interstitial O at the asymmetric 48.9° grain boundary (1 -4 0)/(-10 -2 7) (Σ51) in bcc Mo, site ranked 102 of 121 from the most stable by a learned potential, 0.81 solute atoms per nm²
functional: r²SCAN + Landauer transport
remark: this method missed its lab check on pure metals' clean boundaries
RA_doped − RA_clean: 0.052 fΩ m²
ASR (area-specific resistance): 1.07 fΩ m²
mean electron reflection probability for incidence from the (1 -4 0) grain: 57.6 %
mean electron reflection probability for incidence from the (-10 -2 7) grain: 55.4 %
G/A (Landauer): 0.5276 ×10¹⁵ S/m²